First-principles data

AgCuAl (space group Cc) was studied in DFT (LDA), where its density of states within about 0.2 eV of the Fermi level equals 0.287 states/eV per atom.

La₂MnCoSi₆ (space group Amm2) ((001)-plane biaxial strain: -0.75%) was studied in r2SCAN+SOC, where its density of states within about 0.2 eV of the Fermi level equals 0.406 states/eV per atom, its energy relative to the unstrained cell equals 1.315 meV/atom and its mean in-plane stress, positive in tension equals -1.630 GPa.

Within SG4, LaNiGe2 (space group R-3m) is found to have a density of states within about 0.2 eV of the Fermi level of 0.365 states/eV per atom, a mean Fermi velocity of 5.380 10⁵ m/s, a Drude plasma energy (mean over directions) of 3.913 eV, a Drude plasma energy (in the basal plane) of 3.948 eV, a Drude plasma energy (along c) of 3.841 eV and a resistivity times mean free path, ρλ (mean over directions) of 19.03 10⁻¹⁶ Ω m².

Ca₂AuCuP₂ (space group P-6m2) ((10-10) plane strained biaxially by +1%, remaining dimensions unchanged) was studied in DFT-r2SCAN, where its density of states within about 0.2 eV of the Fermi level equals 0.172 states/eV per atom, its energy relative to the unstrained cell equals 2.094 meV/atom and its mean in-plane stress, positive in tension equals 1.670 GPa.

Sc₃C₂ (space group P-3m1) (pressure: 5 GPa) was studied in DFT-PBEsol, where its density of states within about 0.2 eV of the Fermi level equals 0.700 states/eV per atom.

Within AM05, PdAuZn (space group I4mm) is found to have a density of states within about 0.2 eV of the Fermi level of 0.282 states/eV per atom and a mean Fermi velocity of 9.192 10⁵ m/s.

Within DFT-HSE06, In₄BSb₅ (space group R3m) is found to have a density of states within about 0.2 eV of the Fermi level of 0.047 states/eV per atom.

ZrNi₄Ag (space group F-43m) was studied in DFT-PBEsol, where its density of states within about 0.2 eV of the Fermi level equals 0.688 states/eV per atom, its Drude plasma energy (mean over directions) equals 3.537 eV and its resistivity times mean free path, ρλ (mean over directions) equals 12.38 10⁻¹⁶ Ω m².